According to PBEsol, Ca6Cu3Al19Sn2 (P2, monoclinic) (far pair) has a minimum distance between the two tin atoms of 5.023 angstrom.